Calculated properties

ordered Zr$_{0.5}$Ti$_{0.5}$As (P$\bar{6}$m2)
functional: PBEsol
elastic constant C33: 215.1 GPa
elastic constant C44: 123.3 GPa
Poisson's ratio (Hill average): 0.262
longitudinal speed of sound in a polycrystal: 5.893 km/s
transverse speed of sound in a polycrystal: 3.347 km/s
elastic Debye temperature: 420.3 K

Ta$_2$MoN$_3$ (P$\bar{6}$2c)
functional: PBEsol
elastic constant C33: 620.2 GPa
elastic constant C44: 158.8 GPa
Poisson's ratio (Hill average): 0.309
longitudinal speed of sound in a polycrystal: 6.374 km/s
transverse speed of sound in a polycrystal: 3.352 km/s
elastic Debye temperature: 501.3 K

ScCo$_3$Al$_2$ (P4/mmm)
functional: PBEsol
elastic constant C33: 282.9 GPa
elastic constant C44: 103.8 GPa
Poisson's ratio (Hill average): 0.264
longitudinal speed of sound in a polycrystal: 6.869 km/s
transverse speed of sound in a polycrystal: 3.891 km/s
elastic Debye temperature: 557.7 K

ordered Ta$_{2.5}$Nb$_{0.5}$Rh (P$\bar{4}$m2)
functional: PBEsol
elastic constant C33: 466.6 GPa
elastic constant C44: 82.73 GPa
Poisson's ratio (Hill average): 0.298
longitudinal speed of sound in a polycrystal: 5.078 km/s
transverse speed of sound in a polycrystal: 2.725 km/s
elastic Debye temperature: 354.6 K